Simulation summary

LaAl2 [#227], substitutional La on the Al sublattice paired with a single Al vacancy | PBEsol + transition-state theory with r2SCAN vibrations (remark: the same calculation in r2SCAN missed its lab check on diffusion in compounds) | base-10 logarithm of the defect diffusivity in cm²/s at 300 °C -17.0
the Cu vacancy on Al/Cu-terminated C2/m CuAl(001), ideal cut, lowest-energy termination, cell with β = 125° | RPBE + transition-state theory with r2SCAN vibrations (remark: the same calculation in r2SCAN missed its lab check on pure metals' adatoms) | lg D_defect (D in cm²/s, 300 °C, along [0-10]) -7.3 | log10 of the surface-layer thickness–diffusivity product for mass transport (δD, cm^3 s^-1), 100 °C, along [0-10], at exact stoichiometry -20.4 | log10 of the surface-layer thickness–diffusivity product for mass transport (δD, cm^3 s^-1), 300 °C, along [0-10], at exact stoichiometry -16.8 | log10 of the surface-layer thickness–diffusivity product for mass transport (δD, cm^3 s^-1), 400 °C, along [0-10], at exact stoichiometry -15.8
adatom of lanthanum on the (101)-oriented surface of ThSi2-type LaSi2 terminated by silicon atoms, ideal cut | RPBE + transition-state theory with r2SCAN vibrations (remark: the same calculation in r2SCAN missed its lab check on pure metals' adatoms; its lowest form is Si vacancy plus Si adatom plus La adatom; a lower path may exist; a lower form of the defect may exist; another, rearranged cut of this plane is lower; this ideal face wouldn't be stable in equilibrium) | lg D_defect (D in cm²/s, 300 °C, along [010]) -17.8
V_Al on the Ca-terminated C15 Al2Ca(100) surface, ideal cut, lowest-energy termination | r2SCAN + transition-state theory with r2SCAN vibrations (remark: this method missed its lab check on pure metals' adatoms; its lowest form is Ca vacancy plus Ca on Al's site; uses lower magnetic states in which it wasn't relaxed; this ideal face wouldn't be stable in equilibrium) | log₁₀ defect diffusivity (cm²/s) at 300 °C along the faster of two perpendicular in-plane axes -8.7 | base-10 logarithm of the surface mass diffusivity δD in cm³/s for the stoichiometric crystal at 100 °C, along the faster of two orthogonal in-plane directions -25.2 | base-10 logarithm of the surface mass diffusivity δD in cm³/s for the stoichiometric crystal at 300 °C, along the faster of two orthogonal in-plane directions -19.4 | base-10 logarithm of the surface mass diffusivity δD in cm³/s for the stoichiometric crystal at 400 °C, along the faster of two orthogonal in-plane directions -17.8